compound & space group & case & theory & ΔE_H* (HSE06+D4) [eV] \\
\hline
antiperovskite Ti3InC & Pm-3m & (100) surface & the study of adsorption in HSE06+D4 (starting from r2SCAN's structures) & -1.05 \\